Compound & Space group & System & Theory & Remark & Result \\
\hline
tantalum vanadium carbide (TaVC$_2$) & P3m1, no. 156 & - & PET-OMat-S (machine-learned potential) & - & lowest optical phonon at the zone centre (negative if imaginary) 57.06 cm⁻¹ \\
Sn (tin) & Fm-3m, no. 225 & ε_[111] = -2.4%, uniaxial & LDA & doubtful: the k-mesh, or the interpolation on it, may be too coarse & energy relative to the unstrained cell -3.352 meV/atom; uniaxial stress, positive in tension 0.745 GPa \\
La3Al3N2O6 & Cm & +1.2% uniaxial strain along [001] & PBEsol & - & volume 15.0 Å³/atom \\
ordered Si$_{0.5}$Sn$_{0.5}$ & Cm, no. 8 & +3% [100]/[010] shear strain & PBEsol & - & mean distance to the nearest neighbour 2.501 Å; shortest distance from Sn to its first shell of neighbours 2.532 Å; longest distance from Sn to its first shell of neighbours 2.810 Å \\
yttrium lutetium chloride (YLuCl$_6$) & - & two-dimensional crystal, ε$_{biax}$ = +3% in plane & PBEsol & - & electron affinity 3.12 eV \\
ordered Ta$_{0.2}$Nb$_{0.8}$P & R-3m, no. 166 & - & PBE & - & energy of formation -0.60 eV/atom \\
titanium tantalum aluminum carbide (TiTaAlC) & P-3m1, no. 164 & P-3m1 configuration, 17% heteroatomic pairs & PBE & - & density 7.830 g/cm³; mean distance to the nearest neighbour 2.324 Å; lattice constant a 3.074 Å; lattice constant c 27.77 Å \\
TaTiAl6 & P-6m2 & - & PET-MAD-S 1.6 (machine-learned potential) & - & lowest optical phonon at the zone centre (negative if imaginary) 65.35 cm⁻¹ \\
calcium manganese rhenium selenide (Ca$_3$MnReSe$_7$) & I4mm, no. 107 & - & PBEsol & - & density 5.287 g/cm³; mean distance to the nearest neighbour 2.588 Å; lattice constant a 4.260 Å; lattice constant c 31.64 Å; mean distance from the Se site to its first shell of neighbours 2.548 Å \\
LiScO2 & P41212 & - & r2SCAN & - & mean electron mass 0.62 m_e \\
strontium titanium niobium oxide (Sr$_2$TiNbO$_6$) & P4/mmm, no. 123 & +1.5% (001) biaxial strain & PBE & - & volume 13.1 Å³/atom \\
LaPbAlZrO6 & F-43m & on the lattice of LaPbAlTiO6 & HSE03 & - & calculated smallest direct gap 4.463 eV \\